Computed values

compound; space group; functional; remark; result
SrGeF6; Fm-3m, no. 225; r2SCAN+SOC; doubtful; hole eff. mass (directional harmonic avg.) 6.706 m_e
HfPb2GeO8; Imm2; r²SCAN; -; hole eff. mass (directional harmonic avg.) 1.694 m_e
Au2MnZrSe4; Fmm2; HSE; doubtful; hole eff. mass (directional harmonic avg.) 0.848 m_e
Rb3Br2Cl; Cmcm; TASK; -; hole eff. mass (directional harmonic avg.) 2.408 m_e
CaPbTi2O6; Pmm2; N12; doubtful; hole eff. mass (directional harmonic avg.) 1.460 m_e
AgBC4PN3; R3m; PBEsol+D3(BJ); -; hole eff. mass (directional harmonic avg.) 2.305 m_e
CdMgSr4P2As2; Pm, no. 6; DFT-LDA; -; hole eff. mass (directional harmonic avg.) 0.274 m_e
InBiSb2S6; R3m, no. 160; rVV10; -; hole eff. mass (directional harmonic avg.) 0.827 m_e
barium gold arsenide Ba2AuAs; R3m, no. 160; mTASK; doubtful; hole eff. mass (directional harmonic avg.) 3.611 m_e
magnesium cadmium mercury telluride Mg2CdHgTe4; P3m1, no. 156; GGA-PBEsol; -; "hole eff. mass (directional harmonic avg.) 0.168 m_e; Hill-averaged shear modulus GH 12.29 GPa; VRH-averaged elastic modulus E 33.34 GPa; C11 56.74 GPa; C12 32.72 GPa"
NaKTeBr2Cl4; C2, no. 5; rMS-RPBEl; doubtful; hole eff. mass (directional harmonic avg.) 5.973 m_e
Sc2Se3; R-3c; r²SCAN; -; hole eff. mass (directional harmonic avg.) 0.337 m_e